Computed values

Ba2AgScO4 (P4/mmm) was studied in r2SCAN, where its ΔH_f equals -2.72 eV per atom.
CrMnF7 (C2) was studied in r²SCAN+U+rVV10, where its volumetric mass density equals 3.97 g/cm³ and its energy relative to competing phases equals 1 meV/atom.
manganese(VI) oxide (P2/c) was studied in PBEsol, where its volumetric mass density equals 4.26 g/cm³, its energy relative to competing phases equals 269 meV/atom and its electronic density of states at the Fermi level N(E_F) equals 0.54 per eV per atom.
MoSnMg2Se6 (P1) was studied in r²SCAN+rVV10, where its volumetric mass density equals 5.10 g/cm³, its energy relative to competing phases equals 58 meV/atom, its E_coh per atom equals 3.82 eV per atom and its electronic density of states at the Fermi level N(E_F) equals 0.02 per eV per atom.
Within r2SCAN, strontium hydride iodide (P4/nmm) is found to have a ΔH_f of -1.37 eV per atom.
The (311) surface of Cs2TiS3 (Cmcm) was studied in r²SCAN+rVV10, where its surface formation energy equals 0.32 J m⁻².
YCrNbO7 (P21/c) was studied in r²SCAN+rVV10, where its magnetic moment per atom equals 0.00 Bohr magnetons per atom.
Within r2SCAN, PtSi3 (R-3m) is found to have a ΔH_f of -0.29 eV per atom.
Ru2ZrO6 (Pbcn) was studied in r2SCAN, where its maximum atomic magnetic moment μ_max equals 0.90 Bohr magnetons, its μ_0M equals 0.00 T and its min(E_non-FM) − E_FM equals -95 meV per magnetic atom.
Within a study of an altermagnet's splitting in HSE06 (with r²SCAN+U+rVV10's k-mesh correction), KFeBr3 (Pnma) (remark: from a coarse k-mesh) is found to have an average altermagnetic spin splitting (HSE06) of 0.005 eV.
Within r²SCAN+U, Mg2FeRuO6 (R3) is found to have a volumetric mass density of 4.89 g/cm³ and an energy relative to competing phases of 6 meV/atom.
Within r2SCAN, YbS2 (Pa-3) is found to have a volumetric mass density of 5.64 g/cm³, an energy relative to competing phases of 195 meV/atom and an E_coh per atom of 4.19 eV per atom.
Zr2Cr3Si5 (P-4m2) was studied in r2SCAN, where its volumetric mass density equals 5.27 g/cm³, its energy relative to competing phases equals 221 meV/atom, its E_coh per atom equals 4.83 eV per atom and its electronic density of states at the Fermi level N(E_F) equals 0.51 per eV per atom.
tetradymite (Bi2Te2S) (R-3m) was studied in r²SCAN+D4, where its magnetic moment per atom equals 0.00 Bohr magnetons per atom.
Within r2SCAN, the (111) surface of Mn4RhAl (Amm2) is found to have a surface formation energy of 1.84 J m⁻².
SiB2O5 (C2221) was studied in HSE06, where its calculated lowest direct bandgap equals 7.91 eV.